[r2SCAN] iron-cobalt-boron amorphous alloy (70 at.% Fe, 6 at.% Co and 24 at.% B) (remark: a learned potential made the glass): constant-volume specific heat (harmonic approximation, 500 K) = 0.515 J g⁻¹ K⁻¹, constant-volume specific heat (harmonic approximation, 600 K) = 0.526 J g⁻¹ K⁻¹
[r²SCAN+rVV10] a-In-Zn-Si-Sn-O (cation ratio In:Zn:Si:Sn = 54:34:6:6) (remark: a learned potential made the glass): constant-volume specific heat (harmonic approximation, 100 K) = 0.186 J g⁻¹ K⁻¹, constant-volume specific heat (harmonic approximation, 150 K) = 0.267 J g⁻¹ K⁻¹, constant-volume specific heat (harmonic approximation, 200 K) = 0.328 J g⁻¹ K⁻¹, constant-volume specific heat (harmonic approximation, 250 K) = 0.372 J g⁻¹ K⁻¹, constant-volume specific heat (harmonic approximation, 300 K) = 0.405 J g⁻¹ K⁻¹, constant-volume specific heat (harmonic approximation, 400 K) = 0.445 J g⁻¹ K⁻¹
[r2SCAN] amorphous Fe77P18Cr5 (remark: a learned potential made the glass): constant-volume specific heat (harmonic approximation, 100 K) = 0.252 J g⁻¹ K⁻¹, constant-volume specific heat (harmonic approximation, 150 K) = 0.346 J g⁻¹ K⁻¹, constant-volume specific heat (harmonic approximation, 200 K) = 0.396 J g⁻¹ K⁻¹, constant-volume specific heat (harmonic approximation, 250 K) = 0.425 J g⁻¹ K⁻¹, constant-volume specific heat (harmonic approximation, 300 K) = 0.442 J g⁻¹ K⁻¹, constant-volume specific heat (harmonic approximation, 400 K) = 0.461 J g⁻¹ K⁻¹
[r²SCAN+rVV10] a-Si₂₄.₃Ge₉O₆₆.₇ (remark: a learned potential made the glass; the cells have voids): constant-volume specific heat (harmonic approximation, 500 K) = 0.828 J g⁻¹ K⁻¹, constant-volume specific heat (harmonic approximation, 600 K) = 0.879 J g⁻¹ K⁻¹
[r²SCAN+rVV10] a-Si₂₂.₁B₁₁Al₂.₅O₆₄.₄ (remark: a learned potential made the glass): constant-volume specific heat (harmonic approximation, 500 K) = 1.03 J g⁻¹ K⁻¹, constant-volume specific heat (harmonic approximation, 600 K) = 1.11 J g⁻¹ K⁻¹
[r²SCAN+rVV10] amorphous germanium-selenium (29 at.% Ge and 71 at.% Se) (remark: a learned potential made the glass): constant-volume specific heat (harmonic approximation, 500 K) = 0.316 J g⁻¹ K⁻¹, constant-volume specific heat (harmonic approximation, 600 K) = 0.318 J g⁻¹ K⁻¹
[r²SCAN+rVV10] a-Hf₂₀.₃Si₁₃O₆₆.₇ (remark: a learned potential made the glass): constant-volume specific heat (harmonic approximation, 100 K) = 0.137 J g⁻¹ K⁻¹, constant-volume specific heat (harmonic approximation, 150 K) = 0.206 J g⁻¹ K⁻¹, constant-volume specific heat (harmonic approximation, 200 K) = 0.262 J g⁻¹ K⁻¹, constant-volume specific heat (harmonic approximation, 250 K) = 0.306 J g⁻¹ K⁻¹, constant-volume specific heat (harmonic approximation, 300 K) = 0.340 J g⁻¹ K⁻¹, constant-volume specific heat (harmonic approximation, 400 K) = 0.388 J g⁻¹ K⁻¹
[r²SCAN+rVV10] amorphous germanium-tellurium-sulfur (24 at.% Ge, 26 at.% Te and 50 at.% S) (remark: a learned potential made the glass): constant-volume specific heat (harmonic approximation, 500 K) = 0.361 J g⁻¹ K⁻¹, constant-volume specific heat (harmonic approximation, 600 K) = 0.365 J g⁻¹ K⁻¹